At the HSE level, Cd4Hg2SeSTe4 (C222) (remark: doubtful: it includes the strain energy of another functional's geometry) shows a ΔH_mix relative to Cd2HgSTe2 (I-4m2) and Cd2HgSeTe2 (I-4m2) of -0.287 meV/atom.